Computed values

- PbCd5Te2S4 (P1): PET-OMAD-S (machine-learned potential) bulk modulus 44 GPa
- AgCl<sub>6</sub>CsFrSc (F-43m, No. 216): PET-MAD-S 1.6 (machine-learned potential) bulk modulus 29 GPa